Simulation summary

Ba5SrZn6 [Cmmm] was studied in r2SCAN meta-GGA, where its Drude plasma energy ħΩ_p equals 3.89 eV, its v_F,rms equals 5.24 ×10⁵ m/s, its ρ·λ equals 17.8 ×10⁻¹⁶ Ω m², its lowest free-carrier plasma energy equals 3.69 eV, its highest plasma frequency ω_p in any direction equals 4.02 eV and its ρλ product along the best axis equals 16.3 ×10⁻¹⁶ Ω m².
TiPdZn2 [F-43m] was studied in r2SCAN meta-GGA, where its Drude plasma energy ħΩ_p equals 3.18 eV, its v_F,rms equals 3.40 ×10⁵ m/s and its ρ·λ equals 18.6 ×10⁻¹⁶ Ω m².
Within r2SCAN meta-GGA, Mg8Ag6Al [R-3] is found to have a Drude plasma energy ħΩ_p of 5.18 eV, a v_F,rms of 7.35 ×10⁵ m/s, a ρ·λ of 14.7 ×10⁻¹⁶ Ω m², a lowest free-carrier plasma energy of 4.97 eV, a highest plasma frequency ω_p in any direction of 5.29 eV and a ρλ product along the best axis of 14.7 ×10⁻¹⁶ Ω m².
Ag4CuTe3Se8 [C2/m] was studied in r2SCAN meta-GGA, where its Drude plasma energy ħΩ_p equals 2.81 eV, its v_F,rms equals 3.72 ×10⁵ m/s, its ρ·λ equals 26.2 ×10⁻¹⁶ Ω m², its lowest free-carrier plasma energy equals 2.38 eV, its highest plasma frequency ω_p in any direction equals 3.25 eV and its ρλ product along the best axis equals 22.0 ×10⁻¹⁶ Ω m².
Within r2SCAN meta-GGA, Zr3TaPd12 [P4/mmm] is found to have a Drude plasma energy ħΩ_p of 2.43 eV, a v_F,rms of 2.61 ×10⁵ m/s, a ρ·λ of 25.8 ×10⁻¹⁶ Ω m², a lowest free-carrier plasma energy of 1.99 eV, a highest plasma frequency ω_p in any direction of 2.62 eV and a ρλ product along the best axis of 21.0 ×10⁻¹⁶ Ω m².
Within r2SCAN meta-GGA, Hf2NiPtCu2Al2 [P-4m2] is found to have a Drude plasma energy ħΩ_p of 3.49 eV, a v_F,rms of 4.41 ×10⁵ m/s and a ρ·λ of 18.7 ×10⁻¹⁶ Ω m².
La2Rh4Ga3Al [P-4m2] was studied in r2SCAN meta-GGA, where its Drude plasma energy ħΩ_p equals 3.76 eV, its v_F,rms equals 4.79 ×10⁵ m/s, its ρ·λ equals 17.3 ×10⁻¹⁶ Ω m², its lowest free-carrier plasma energy equals 2.93 eV, its highest plasma frequency ω_p in any direction equals 4.12 eV and its ρλ product along the best axis equals 14.4 ×10⁻¹⁶ Ω m².
MgZr5Zn4 [P4/mmm] was studied in r2SCAN meta-GGA, where its Drude plasma energy ħΩ_p equals 1.88 eV, its v_F,rms equals 3.36 ×10⁵ m/s, its ρ·λ equals 48.9 ×10⁻¹⁶ Ω m², its lowest free-carrier plasma energy equals 1.73 eV, its highest plasma frequency ω_p in any direction equals 1.95 eV and its ρλ product along the best axis equals 45.9 ×10⁻¹⁶ Ω m².
Within r2SCAN meta-GGA, Zr3NiSi3 [C2/m] is found to have a Drude plasma energy ħΩ_p of 2.36 eV, a v_F,rms of 2.82 ×10⁵ m/s, a ρ·λ of 26.9 ×10⁻¹⁶ Ω m², a lowest free-carrier plasma energy of 2.17 eV, a highest plasma frequency ω_p in any direction of 2.55 eV and a ρλ product along the best axis of 25.8 ×10⁻¹⁶ Ω m².
CaLaIrCu [Amm2] was studied in r2SCAN meta-GGA, where its Drude plasma energy ħΩ_p equals 3.54 eV, its v_F,rms equals 4.59 ×10⁵ m/s, its ρ·λ equals 19.1 ×10⁻¹⁶ Ω m², its lowest free-carrier plasma energy equals 2.51 eV, its highest plasma frequency ω_p in any direction equals 4.68 eV and its ρλ product along the best axis equals 12.0 ×10⁻¹⁶ Ω m².
DyRuGa3 [Pm-3m] was studied in r2SCAN meta-GGA, where its Drude plasma energy ħΩ_p equals 3.55 eV, its v_F,rms equals 4.96 ×10⁵ m/s and its ρ·λ equals 20.9 ×10⁻¹⁶ Ω m².
Within r2SCAN meta-GGA, MoRu6Al5 [Immm] is found to have a Drude plasma energy ħΩ_p of 3.69 eV, a v_F,rms of 4.36 ×10⁵ m/s, a ρ·λ of 17.4 ×10⁻¹⁶ Ω m², a lowest free-carrier plasma energy of 2.77 eV, a highest plasma frequency ω_p in any direction of 4.18 eV and a ρλ product along the best axis of 13.8 ×10⁻¹⁶ Ω m².
ThMn12-type ZrFe12 was studied in r2SCAN meta-GGA, where its Drude plasma energy ħΩ_p equals 3.82 eV, its v_F,rms equals 3.58 ×10⁵ m/s, its ρ·λ equals 15.6 ×10⁻¹⁶ Ω m², its lowest free-carrier plasma energy equals 3.69 eV, its highest plasma frequency ω_p in any direction equals 4.06 eV and its ρλ product along the best axis equals 12.9 ×10⁻¹⁶ Ω m².
Ag2GaTeSe4 [P1] was studied in r2SCAN+rVV10, where its Drude plasma energy ħΩ_p equals 1.75 eV, its v_F,rms equals 2.75 ×10⁵ m/s, its ρ·λ equals 46.6 ×10⁻¹⁶ Ω m², its lowest free-carrier plasma energy equals 1.17 eV, its highest plasma frequency ω_p in any direction equals 2.20 eV and its ρλ product along the best axis equals 30.6 ×10⁻¹⁶ Ω m².
BiInSe2 [R-3m] was studied in r2SCAN+rVV10, where its Drude plasma energy ħΩ_p equals 0.87 eV, its v_F,rms equals 5.72 ×10⁵ m/s, its ρ·λ equals 388 ×10⁻¹⁶ Ω m², its lowest free-carrier plasma energy equals 0.78 eV, its highest plasma frequency ω_p in any direction equals 0.91 eV and its ρλ product along the best axis equals 363 ×10⁻¹⁶ Ω m².
Zr2Ir3Ga9 [Cmcm] was studied in r2SCAN meta-GGA, where its Drude plasma energy ħΩ_p equals 1.47 eV, its v_F,rms equals 3.09 ×10⁵ m/s, its ρ·λ equals 82.0 ×10⁻¹⁶ Ω m², its lowest free-carrier plasma energy equals 1.37 eV, its highest plasma frequency ω_p in any direction equals 1.60 eV and its ρλ product along the best axis equals 69.3 ×10⁻¹⁶ Ω m².
Nb4Rh5Zn [P4/mmm] was studied in r2SCAN meta-GGA, where its Drude plasma energy ħΩ_p equals 6.24 eV, its v_F,rms equals 5.44 ×10⁵ m/s, its ρ·λ equals 7.26 ×10⁻¹⁶ Ω m², its lowest free-carrier plasma energy equals 5.43 eV, its highest plasma frequency ω_p in any direction equals 6.60 eV and its ρλ product along the best axis equals 6.39 ×10⁻¹⁶ Ω m².
Within r2SCAN meta-GGA, MnZn3 [P63/mmc] is found to have a Drude plasma energy ħΩ_p of 6.89 eV, a v_F,rms of 7.99 ×10⁵ m/s, a ρ·λ of 9.77 ×10⁻¹⁶ Ω m², a lowest free-carrier plasma energy of 6.80 eV, a highest plasma frequency ω_p in any direction of 7.08 eV and a ρλ product along the best axis of 8.81 ×10⁻¹⁶ Ω m².
Mg2Pd3Sn [R-3m] was studied in r2SCAN meta-GGA, where its Drude plasma energy ħΩ_p equals 4.20 eV, its v_F,rms equals 8.00 ×10⁵ m/s, its ρ·λ equals 23.8 ×10⁻¹⁶ Ω m², its lowest free-carrier plasma energy equals 3.12 eV, its highest plasma frequency ω_p in any direction equals 5.78 eV and its ρλ product along the best axis equals 13.5 ×10⁻¹⁶ Ω m².
Within r2SCAN meta-GGA, ScMnRu [Imma] is found to have a Drude plasma energy ħΩ_p of 3.67 eV, a v_F,rms of 3.40 ×10⁵ m/s, a ρ·λ of 13.7 ×10⁻¹⁶ Ω m², a lowest free-carrier plasma energy of 2.96 eV, a highest plasma frequency ω_p in any direction of 4.41 eV and a ρλ product along the best axis of 9.57 ×10⁻¹⁶ Ω m².
ScTiBe2Si2 [P-3m1] was studied in r2SCAN meta-GGA, where its Drude plasma energy ħΩ_p equals 4.19 eV, its v_F,rms equals 4.96 ×10⁵ m/s, its ρ·λ equals 14.4 ×10⁻¹⁶ Ω m², its lowest free-carrier plasma energy equals 3.88 eV, its highest plasma frequency ω_p in any direction equals 4.34 eV and its ρλ product along the best axis equals 13.2 ×10⁻¹⁶ Ω m².
Rb2YOsO6 [Fm-3m] was studied in r2SCAN meta-GGA, where its Drude plasma energy ħΩ_p equals 1.80 eV, its v_F,rms equals 2.20 ×10⁵ m/s and its ρ·λ equals 35.8 ×10⁻¹⁶ Ω m².
CsCl-type CaPd was studied in r2SCAN meta-GGA, where its Drude plasma energy ħΩ_p equals 4.85 eV, its v_F,rms equals 7.68 ×10⁵ m/s and its ρ·λ equals 17.1 ×10⁻¹⁶ Ω m².
Within r2SCAN meta-GGA, BaSrCa2Au [P4/mmm] is found to have a Drude plasma energy ħΩ_p of 2.72 eV, a v_F,rms of 4.09 ×10⁵ m/s, a ρ·λ of 28.7 ×10⁻¹⁶ Ω m², a lowest free-carrier plasma energy of 2.71 eV, a highest plasma frequency ω_p in any direction of 2.74 eV and a ρλ product along the best axis of 28.1 ×10⁻¹⁶ Ω m².
Within r2SCAN meta-GGA, Nb4GaSnC2 [P-6m2] is found to have a Drude plasma energy ħΩ_p of 4.80 eV, a v_F,rms of 5.39 ×10⁵ m/s, a ρ·λ of 12.7 ×10⁻¹⁶ Ω m², a lowest free-carrier plasma energy of 2.55 eV, a highest plasma frequency ω_p in any direction of 5.59 eV and a ρλ product along the best axis of 9.47 ×10⁻¹⁶ Ω m².
Hf2Co2Ir2GaAl [P-4m2] was studied in r2SCAN meta-GGA, where its Drude plasma energy ħΩ_p equals 3.46 eV, its v_F,rms equals 4.97 ×10⁵ m/s, its ρ·λ equals 21.5 ×10⁻¹⁶ Ω m², its lowest free-carrier plasma energy equals 3.34 eV, its highest plasma frequency ω_p in any direction equals 3.52 eV and its ρλ product along the best axis equals 21.1 ×10⁻¹⁶ Ω m².
Within r2SCAN meta-GGA, BaAu2Al3 [Cmcm] is found to have a Drude plasma energy ħΩ_p of 2.99 eV, a v_F,rms of 6.11 ×10⁵ m/s, a ρ·λ of 35.5 ×10⁻¹⁶ Ω m², a lowest free-carrier plasma energy of 2.19 eV, a highest plasma frequency ω_p in any direction of 3.43 eV and a ρλ product along the best axis of 27.0 ×10⁻¹⁶ Ω m².
Ti4Ta2C5 [C2/m] was studied in r2SCAN meta-GGA, where its Drude plasma energy ħΩ_p equals 3.63 eV, its v_F,rms equals 4.29 ×10⁵ m/s, its ρ·λ equals 16.7 ×10⁻¹⁶ Ω m², its lowest free-carrier plasma energy equals 3.22 eV, its highest plasma frequency ω_p in any direction equals 4.27 eV and its ρλ product along the best axis equals 12.6 ×10⁻¹⁶ Ω m².
SrTi3Bi4 [Fmmm] was studied in r2SCAN+rVV10, where its Drude plasma energy ħΩ_p equals 2.39 eV, its v_F,rms equals 4.06 ×10⁵ m/s, its ρ·λ equals 35.4 ×10⁻¹⁶ Ω m², its lowest free-carrier plasma energy equals 0.53 eV, its highest plasma frequency ω_p in any direction equals 2.92 eV and its ρλ product along the best axis equals 23.9 ×10⁻¹⁶ Ω m².
Within r2SCAN meta-GGA, Sr3Ca4Sn3N2 [Cmmm] is found to have a Drude plasma energy ħΩ_p of 1.93 eV, a v_F,rms of 4.83 ×10⁵ m/s, a ρ·λ of 66.6 ×10⁻¹⁶ Ω m², a lowest free-carrier plasma energy of 0.53 eV, a highest plasma frequency ω_p in any direction of 2.56 eV and a ρλ product along the best axis of 38.6 ×10⁻¹⁶ Ω m².
Within r2SCAN meta-GGA, CaYAu3 [Cmcm] is found to have a Drude plasma energy ħΩ_p of 4.11 eV, a v_F,rms of 4.96 ×10⁵ m/s, a ρ·λ of 15.9 ×10⁻¹⁶ Ω m², a lowest free-carrier plasma energy of 3.63 eV, a highest plasma frequency ω_p in any direction of 4.56 eV and a ρλ product along the best axis of 12.8 ×10⁻¹⁶ Ω m².
LaZnSi [I-4m2] was studied in r2SCAN meta-GGA, where its Drude plasma energy ħΩ_p equals 2.94 eV, its v_F,rms equals 4.10 ×10⁵ m/s, its ρ·λ equals 24.7 ×10⁻¹⁶ Ω m², its lowest free-carrier plasma energy equals 2.89 eV, its highest plasma frequency ω_p in any direction equals 3.05 eV and its ρλ product along the best axis equals 23.3 ×10⁻¹⁶ Ω m².